formula & symmetry & theory & ρλ figure of merit along the worst transport axis [×10⁻¹⁶ Ω m²] \\
\hline
Ni7Zn2Ga3 & Fmmm & r2SCAN & 19.2 \\
orthorhombic NiPtCuSn & #47 & r2SCAN & 15.8 \\